DFT (r2SCAN) predicts that BaPbGeO4 [P212121] has a Ba 5p orbital occupancy per atom of 5.9, a VBM-referenced center of mass of the occupied Ba 5p partial DOS of -10.31 eV, a Pb 6s orbital occupancy per atom of 1.8, a VBM-referenced center of mass of the occupied Pb 6s partial DOS of -5.50 eV, a Pb 6p orbital occupancy per atom of 1.1 and a VBM-referenced center of mass of the occupied Pb 6p partial DOS of -2.26 eV.

r2SCAN+U gives BaCaCo2F8 [P-1] a Ba 5p orbital occupancy per atom of 5.9, a VBM-referenced center of mass of the occupied Ba 5p partial DOS of -10.01 eV, a Co 3d orbital occupancy per atom of 7.1, a VBM-referenced center of mass of the occupied Co 3d partial DOS of -2.09 eV, a F 2p orbital occupancy per atom of 5.8 and a VBM-referenced center of mass of the occupied F 2p partial DOS of -3.27 eV.

DFT (r2SCAN) predicts that NbW5 [Cmmm] has a Nb 4d orbital occupancy per atom of 4.3, a normalized first moment of the occupied Nb 4d projected density of states about EF of -2.62 eV, a W 5d orbital occupancy per atom of 4.9 and a normalized first moment of the occupied W 5d projected density of states about EF of -2.87 eV.

DFT (r2SCAN) gives YMg2Au4Sn [R-3m] a Sn 5p orbital occupancy per atom of 3.3 and a normalized first moment of the occupied Sn 5p projected density of states about EF of -3.51 eV.

DFT (r2SCAN) predicts that TiNb2Te4 [C2/m] has a Te 5p orbital occupancy per atom of 4.3 and a normalized first moment of the occupied Te 5p projected density of states about EF of -3.49 eV.

DFT (r2SCAN) gives Ba2Mg4Ge3Si [P-4m2] a Si 3p orbital occupancy per atom of 3.6 and a normalized first moment of the occupied Si 3p projected density of states about EF of -2.03 eV.

DFT (r2SCAN) gives MgRh2Sn4 [R-3m] a Rh 4d orbital occupancy per atom of 8.6, a normalized first moment of the occupied Rh 4d projected density of states about EF of -2.62 eV, a Sn 5s orbital occupancy per atom of 1.4, a normalized first moment of the occupied Sn 5s projected density of states about EF of -7.55 eV, a Sn 5p orbital occupancy per atom of 2.7 and a normalized first moment of the occupied Sn 5p projected density of states about EF of -3.14 eV.

DFT (r2SCAN) gives Ce3Sb2N2 [C2/m] a Ce 5d orbital occupancy per atom of 1.9, a VBM-referenced center of mass of the occupied Ce 5d partial DOS of -2.78 eV, a Ce 4f orbital occupancy per atom of 1.0, a VBM-referenced center of mass of the occupied Ce 4f partial DOS of -1.30 eV, a Sb 5s orbital occupancy per atom of 1.5 and a VBM-referenced center of mass of the occupied Sb 5s partial DOS of -8.68 eV.

r2SCAN+U gives Ni2Pd3O8 [C2/m] a Ni 3d orbital occupancy per atom of 8.2, a VBM-referenced center of mass of the occupied Ni 3d partial DOS of -3.27 eV, a Pd 4d orbital occupancy per atom of 7.9, a VBM-referenced center of mass of the occupied Pd 4d partial DOS of -4.04 eV, an O 2p orbital occupancy per atom of 4.9 and a VBM-referenced center of mass of the occupied O 2p partial DOS of -3.63 eV.

DFT (r2SCAN) gives Sc2Ru2C3 [C2/m] a Sc 3d orbital occupancy per atom of 1.8, a normalized first moment of the occupied Sc 3d projected density of states about EF of -3.01 eV, a Ru 4d orbital occupancy per atom of 6.8, a normalized first moment of the occupied Ru 4d projected density of states about EF of -3.78 eV, a C 2p orbital occupancy per atom of 3.2 and a normalized first moment of the occupied C 2p projected density of states about EF of -4.38 eV.

DFT (r2SCAN) predicts that Sr3Pd2Pt2Ga4 [P-3m1] has a Ga 4p orbital occupancy per atom of 2.2 and a normalized first moment of the occupied Ga 4p projected density of states about EF of -2.73 eV.

DFT (r2SCAN) gives SrSi [Pnma] a Si 3p orbital occupancy per atom of 3.6 and a normalized first moment of the occupied Si 3p projected density of states about EF of -2.57 eV.